First-principles data

formula  symmetry  case  experiment  method  remark  result
TaW3S3Se5  No. 1  vanadium on the W site (next to 1 S and 5 Se), on 1 of 6 sublattice sites  -  r2SCAN+rVV10  -  ΔE_sub -0.30 eV
AsOF  No. 4  neutral As vacancy, periodic cell with 36 atoms  -  DFT (LDA)  -  total magnetization of the cell 1 μ_B; largest on-site spin moment 0.322 μ_B
cadmium bismuth antimonide (CdBiSb)  No. 156  (11-20) face, 10.6 Å thick film  -  DFT-PBEsol  -  average nearest-neighbor distance ⟨d_NN⟩ 2.951 angstrom; separation of the film's two opposite outermost atomic planes 8.975 angstrom; shortest interatomic distance d_min 2.901 angstrom
barium palladium bismuth antimonide (BaPdBiSb)  No. 11  neutral Pd self-interstitial, 32-atom cell, μ_i = μ_i(pure element)  -  DFT-PBEsol  -  E_f -0.23 eV
Hf3S3Se2Te  -  neutral S-on-Se antisite in a sheet, 36-atom cell  -  AM05  doubtful  electron affinity χ 4.94 eV
Zr2PtSi2  Immm  (100) surface, 5.7 Å film  -  HSE12  -  theoretical E_g 0.00 eV
V5Cr4Zn  P4/mmm  (101) surface, 8.6 Å film  -  r2SCAN+rVV10  -  surface formation energy 3.42 J m⁻²
V-W compound VW2  No. 139  (001) face, 4.6 Å thick film  -  PET-OMat-S (machine-learned potential)  -  surface formation energy 3.60 J m⁻²
Nb-Cr-Mo compound Nb2Cr3Mo  No. 166  -  -  DFT-HSE06  -  theoretical E_g 0.00 eV
PbGe3Si4C4Sn4  No. 5  -  -  DFT-r2SCAN  -  average nearest-neighbor distance around Ge (CN = 4) 2.526 angstrom; average nearest-neighbor distance around Pb (CN = 4) 2.660 angstrom
Sc3Ag2Ga4  C2/m  (001) surface, 7.3 Å film  -  DFT-HSE06  -  N(E) within ~0.2 eV of E_F 0.543 states/eV per atom
Pd8AuSn2  C2/m  (110) surface, 7.8 Å film  -  HSEsol  doubtful: it includes the strain energy of another functional's geometry  surface formation energy 1.58 J m⁻²
Ti3S4Te2  No. 12  -  -  rVV10  -  incompressibility 30 GPa
iron niobium sulfide (FeNb2S6)  No. 12  -  -  rVV10  -  formation energy -0.92 eV/atom
Mg2Al2Se3Te2  No. 164  nanosheet, 1 layer thick  -  GAM  -  m_e* 0.27 m₀
tantalum tungsten boride (TaW2B4)  No. 71  (100) face, 7.7 Å thick film  -  TM  -  N(E) within ~0.2 eV of E_F 0.527 states/eV per atom
VPtS2Se2  No. 12  -  -  PBEsol+DMFT  -  largest persistent d-electron local moment in the paramagnet 0.825 μ_B; maximum instantaneous local moment of a d shell 1.959 μ_B; QP mass enhancement 1.727
ordered TiSi1.5Ge0.5  No. 5  -  -  vdW-DF2  doubtful: it includes the strain energy of another functional's geometry  formation energy -0.07 eV/atom
zincblende zinc sulfide  No. 216  Te on the Zn site, on 1 of 16 sublattice sites  undoped ZnS (sphalerite, F-43m): band gap 3.6 eV (at Γ)  DFT-r2SCAN  -  theoretical maximum bandgap in the neighbourhood of the Fermi energy 1.585 eV; theoretical E_LUMO − E_HOMO 1.585 eV
platinum germanide (Pt3Ge2)  No. 63  -  -  DFT-HSE06  -  N(E) within ~0.4 eV of E_F 0.304 states/eV per atom
Mg-La-Rh-Ag compound Mg4La2RhAg  No. 38  neutral La vacancy (17-fold site), periodic cell with 32 atoms  -  HISS  -  N(E) within ~0.4 eV of E_F 0.523 states/eV per atom
CoNi2Ga6  P-3m1  neutral He interstitial, 36-atom cell  -  DFT-PBEsol  doubtful: the cell's symmetry or starting geometry may have kept it from a lower structure  N(E) within ~0.4 eV of E_F 0.464 states/eV per atom
selenium (Se)  No. 221  (111) face, 6.4 Å thick film  Se (grey, P3121): work function 5.9 eV  WC  -  vacuum work function 5.00 eV
LaBrI2  -  S on the Br site in a sheet, on 1 of 8 sublattice sites  -  DFT-r2SCAN  -  electron affinity χ 5.85 eV